We ran r2SCAN on a neutral O-site vacancy (site 2 of 4) in monoclinic ordered Mg0.625Zn0.375O in P2/m, #10 (32-atom supercell) and found that its mean outward relaxation of the nearest neighbours around the defect is -0.042 Å and its maximum host-atom displacement is 0.459 Å. We ran PBEsol on a neutral Ti vacancy (site 5 of 5) in Ti5NbC2N4 in P3m1 (48-atom cell) and found that its N(E) within ~0.4 eV of E_F is 0.326 states/eV per atom. We ran HISS on monoclinic Ca2Ge3O8 in C2/m, #12 and found that its computed minimum direct energy gap is 6.451 eV. When rhombohedral LaIrAs2 (11-20) in R-3m, #166 (film 8.1 angstroms in thickness) is calculated with GAM (remark: doubtful), the N(E) within ~0.2 eV of E_F is 0.521 states/eV per atom.